First-principles data

[GGA-PBEsol] GeSi3Ta2Zr2 (space group No. 6): mean bond length at the Zr site for 12-fold coordination = 2.946 Å